We ran TASK on carbon on the oxygen site near the interface of a-SiO2 on a-InGaZnO4 (depth in a-InGaZnO4 = 6.7 Å, relative to interface 2) (remark: one site in one model; one charge is only metastable; the glass itself may hold the carrier; includes a wider rearrangement of the stack; an unsure charge correction; the same calculation in HSE06 missed its lab check) and found that its (+5/+4) charge transition level above the a-InGaZnO4 VBM is -0.41 eV.